{"formula": "ordered HfGeSe0.5S0.5", "sg": "P4mm", "xc": "HISS", "ΔH_mix relative to HfGeSe (P4/nmm) and HfGeS (P4/nmm) [meV atom⁻¹]": 13.24}
{"formula": "ordered HfGeSe0.25S0.75", "sg": "I4mm", "xc": "LDA", "ΔH_mix relative to HfGeSe (P4/nmm) and HfGeS (P4/nmm) [meV atom⁻¹]": 10.44}